Calculated properties

1. MgTi<sub>3</sub>S<sub>6</sub> (P-3m1): r2SCAN+rVV10 average Bader charge of Mg 1.70 e, average Bader charge of Ti 1.75 e, average Bader charge of S -1.16 e
2. Fe(SO4)2 (R3): r2SCAN+U convex hull distance ΔE<sub>hull</sub> 104 meV atom⁻¹, ρ 2.76 g/cm3
3. rhodium(III) iodide (R-3): r2SCAN+rVV10 shifted to the HSE06 gap calculated absorption onset relative to the band gap 0.13 eV, direct absorption onset at α = 10 μm⁻¹ 2.28 eV, α<sub>dir</sub>(589 nm) 0.00 per μm, η<sub>max</sub> of an ideal 0.5 μm thick solar cell (direct transitions only) 18.2 %
4. NaInSi2O6 (C2/c): DFT-HSE06 calculated lowest direct bandgap 5.72 eV, calculated energy gap including spin-orbit interaction 5.59 eV
5. YScSb2 (R-3m): r2SCAN+rVV10 principal EFG component V<sub>zz</sub> at the Sb site 0.30 ×10²¹ V/m², asymmetry parameter of the electric field gradient at Sb 0.00, size of the Sb NMR quadrupolar coupling C<sub>Q</sub> 4.00 MHz, highest Sb NQR frequency 1.20 MHz
6. palladium diantimonide (Pa-3): DFT-r2SCAN (remark: metallic, and in good metals electrons carry most of the heat) electronic contribution to the thermal conductivity at 300 K (Wiedemann–Franz law) 21 W/m-K, ratio of bulk to shear moduli (K/G) 2.58, longitudinal sound velocity 4.17 km/s, S-wave velocity V<sub>S</sub> 2.11 km/s, average acoustic velocity 2.36 km/s, Debye temperature T<sub>D</sub> 247 K, minimum lattice thermal conductivity κ<sub>min</sub> 0.57 W/m-K
7. ordered Sc<sub>3</sub>PTe<sub>1.5</sub>S<sub>0.5</sub> (C2/m): DFT-HSE06 calculated energy gap including spin-orbit interaction 0.00 eV
8. Ca<sub>2</sub>GeB<sub>2</sub>O<sub>7</sub> (P-42<sub>1</sub>m): DFT-r2SCAN elastic constant C<sub>11</sub> 283 GPa, elastic constant C<sub>12</sub> 109 GPa, elastic constant C<sub>13</sub> 74.0 GPa, elastic constant C<sub>33</sub> 236 GPa, elastic constant C<sub>44</sub> 71.5 GPa, elastic constant C<sub>66</sub> 100 GPa
9. Ra<sub>2</sub>TeF<sub>2</sub> (I4/mmm): DFT-HSE06 calculated lowest direct bandgap 3.39 eV, calculated energy gap including spin-orbit interaction 3.06 eV, calculated direct gap E<sub>g</sub>,dir with spin-orbit coupling included 3.06 eV
10. CsInSnI<sub>4</sub> (I4mm): r2SCAN+SOC valence-band spin splitting Δ<sub>v</sub> 11 meV, magnitude of the conduction-band spin splitting 10 meV, conduction-band spin-splitting coefficient α 0.75 eV Å
11. Ca<sub>4</sub>Ga<sub>2</sub>Al (R-3m): DFT-r2SCAN DOS at the Fermi level 0.37 per eV per atom
12. NaSr<sub>4</sub>F<sub>10</sub> (C2/m): DFT-r2SCAN volume magnetization μ<sub>0M</sub> 0.050 T
13. La<sub>2</sub>HfPd<sub>9</sub> (P4/mmm): DFT-r2SCAN absorption cross section per unit volume of a small sphere in water from 400 to 700 nm 8.5 μm²/μm³, absorption cross section per unit volume of a small sphere in water from 700 to 1350 nm 3.4 μm²/μm³
14. Mg2Au4ZnIn (R-3m): DFT-r2SCAN reflectance dip wavelength 710 nm, reflectance at the local minimum of the reflection spectrum 75 %
15. La<sub>3</sub>SnTe<sub>2</sub> (Immm): r2SCAN+rVV10 ε″ (interband, 3 eV) 7.0, ε″ (interband, 5 eV) 8.6
16. V<sub>2</sub>FePtN (P4/mmm): DFT-r2SCAN nearest-neighbour bond length d(Fe–N) 1.93 angstrom, nearest-neighbour bond length d(V–N) 1.97 angstrom, nearest-neighbour bond length d(V–Pt) 2.76 angstrom